First-principles data

Crystal  Space group  Case  Functional  Result
wolframite-type GaTaO4  P2/c  Cl on O's site, site 4g at 0.23 0.11 0.92  r2SCAN with HSE06 band edges  charge-state transition level (1+/0) referenced to the VBM 4.14 eV; charge-state transition level (1+/0) under the CBM 1.00 eV
2H-MoS2  P6_3/mmc  V_Mo-H_i  r²SCAN  association energy for V_Mo′ + H_i^{•} → (V_Mo-H_i)^{×} (energy cost of separating the pair) 1.63 eV; association energy for V_Mo′′ + H_i^{•} → (V_Mo-H_i)′ (energy cost of separating the pair) 2.01 eV; association energy for V_Mo′′ + H_i^{×} → (V_Mo-H_i)′′ (energy cost of separating the pair) 2.06 eV
ZrPd2 (110) surface  I4/mmm  top layer ZrPd2, then ZrPd2  r²SCAN  outward relaxation of surface Pd atoms relative to the slab center -0.11 Å; outward relaxation of surface Zr atoms relative to the slab center -0.06 Å
cristobalite-like GeSe2  I-42d  Sb on Ge's site, in the growth that favours it most  r2SCAN+rVV10 with HSE06 band edges  ΔEf(q = +1) with the Fermi energy at the VBM 0.04 eV; ΔEf(q = 0) with the Fermi energy at the VBM 1.08 eV; ΔEf(q = -1) with the Fermi energy at the VBM 2.18 eV